Simulation summary

[DFT (LDA)] MgAl2O4 spinel [Fd-3m]: lattice parameter a = 8.023 Å, mass density = 3.659 g cm⁻³, mean distance to the closest neighbouring atom = 1.907 Å, average distance d_avg from Mg to the 4 nearest atoms = 1.924 Å [measured: a = 8.083 Å (face-centred cubic), density 3.6 g/cm³ (spinel, 296 K)]
[DFT-r2SCAN] Hf3CN2 [#164]: lattice parameter a = 3.220 Å, c lattice constant = 15.79 Å
[DFT-PBEsol] PbSnSeTe [#160], Bi_Pb defect, 14.3% Bi-doped: lattice parameter a = 4.385 Å, c lattice constant = 21.58 Å, mean distance between the dopant and its 6 nearest neighbours = 3.063 Å, volume change per atom = 0.844 %
[DFT (LDA)] Nb2CN [R-3m], Zr substituting for Nb, 1 in 14: lattice parameter a = 3.120 Å, c lattice constant = 15.29 Å, mean distance between the dopant and its 6 nearest neighbours = 2.234 Å, volume change per atom = 0.792 %
[PBE+D3(BJ)] HfSSe [#156], As_Se defect (site 4 of 5), 20% As-doped: lattice parameter a = 3.622 Å, c lattice constant = 29.63 Å, mean distance between the dopant and its 3 nearest neighbours = 2.787 Å, volume change per atom = -1.802 %
[r2SCAN+D3(BJ)] Hf2ZrS2Se4 [#156]: lattice parameter a = 3.718 Å, c lattice constant = 18.24 Å
[PBE+D3(BJ)] HfZrSnS6 [#156]: lattice parameter a = 3.633 Å, c lattice constant = 17.29 Å
[DFT-PBE] TaMo [#65]: lattice parameter a = 3.237 Å, unit cell dimension b = 4.658 Å, c lattice constant = 4.481 Å, mass density = 13.61 g cm⁻³, mean distance to the closest neighbouring atom = 2.764 Å, minimum interatomic distance = 2.764 Å